Computed values

Within HISS, the (100) MgLa2Y surface (space group C2/m) (10.5 Å thin film) is found to have a calculated E_gap of 0.00 eV. Within HSE06 hybrid DFT, the (110) Gd2AgZn surface (space group P4/mmm) (5.1 Å thin film) is found to have a calculated E_gap of 0.00 eV.